DFT results

compound & space group & functional & remark & formation energy [eV per atom] & measured \\
\hline
Au1 Pt7 & Fm$\bar{3}$m, cubic & BLYP & doubtful: it includes the strain energy of another functional's geometry & 0.11 & - \\
spinel ZnGa$_2$O$_4$ & - & LDA & - & -2.16 & - \\
Mg3 Y2 Zr1 & P4/mmm, tetragonal & r2SCAN & - & -0.04 & - \\
Hf1 In2 Zn1 & P4/mmm, tetragonal & RPA@r2SCAN & - & -0.15 & - \\
Mg2 Ni1 & I4/mcm, tetragonal & SevenNet-l3i5 (machine-learned potential) & - & -0.18 & Mg2 Ni1 (hexagonal, P6222): formation enthalpy = -12.4 kcal/mol (298 K) \\
Cu1 V1 & Pm$\bar{3}$m, cubic & SCAN & - & 0.24 & - \\
CsRb2Na3As2 & R-3m & PBEsol+D3(BJ) & - & -0.41 & - \\
Mg1 Ni2 Zr1 & Fm$\bar{3}$m, cubic & PBEsol & - & -0.33 & - \\
Ge1 Si1 & P$\bar{3}$m1, trigonal & RPA@r2SCAN & - & 0.02 & - \\
Mg1 Se3 Zn2 & Pmn2$_1$, orthorhombic & r2SCAN & - & -1.04 & - \\
Hf3 S2 Se3 Te1 & P3m1, trigonal & r2SCAN & doubtful: it includes the strain energy of another functional's geometry & -1.53 & - \\
PbB2GeO6 & R-3 & r2SCAN & - & -2.11 & - \\
Al1 Rb1 Te2 & C2/c, monoclinic & vdW-DF3-opt1 & doubtful: it includes the strain energy of another functional's geometry & -0.80 & - \\
Mg1 S2 Zn1 & Pmmn, orthorhombic & PET-OMAD-S (machine-learned potential) & - & -1.01 & - \\
As4 Si1 Sn1 Zn2 & I$\bar{4}$, tetragonal & PET-MAD-S 1.6 (machine-learned potential) & - & -0.26 & - \\
SrRhZn & Imma & revTPSS & doubtful: it includes the strain energy of another functional's geometry & -0.25 & - \\
Ba1 Mg1 Pt4 & F$\bar{4}$3m, cubic & PET-OMat-S (machine-learned potential) & - & -0.58 & - \\
Br6 Rb2 Ti1 & Fm$\bar{3}$m, cubic & r2SCAN & - & -1.83 & formation enthalpy = -1517 kJ/mol \\
Hf2 O6 Pb1 Sr1 & Imm2, orthorhombic & r2SCAN & - & -3.20 & - \\
Ba1 Ca1 La1 Nb1 O6 & I$\bar{4}$, tetragonal & BEEF-vdW & - & -3.08 & - \\
Ag1 Pd2 Sn2 & P$\bar{3}$m1, trigonal & PBEsol & - & -0.41 & - \\
Al3 Cu1 & C2/m, monoclinic & HSE06 & - & -0.05 & - \\
Ta1 Ti2 W3 & P4/mmm, tetragonal & SCAN & - & 0.05 & - \\
Zr2Cu2GeSiSb2 & P-4m2 & r2SCAN & - & -0.45 & - \\